crystal	symmetry	theory	remark	result	expt.
rocksalt TiC	-	rev-vdW-DF2	-	C33 540 GPa; C44 171 GPa; C66 171 GPa	C44 180.9 GPa (single crystal, 298 K)
L21 Pd2ZrAl	-	B3LYP	-	mean atomic volume 17.1 Å³/atom	-
cobalt titanium oxide CoTiO3	R-3	vdW-DF-cx	in its own antiferromagnetic order	magnetic moment 0.00 Bohr magnetons per atom	-
GdCd4O(BO3)3	Cm	HSE	-	spin moment per Gd atom 6.86 μ_B	-